Formula & Symmetry & Theory & ΔE_f [eV per atom] \\
\hline
ordered Sr2SnSi1.5Ge0.5 & No. 8 & DFT (PBEsol) & -0.5 \\
Li2GaAlO4 & I-4 & MACE-MPA-0 (machine-learned potential) & -2.5 \\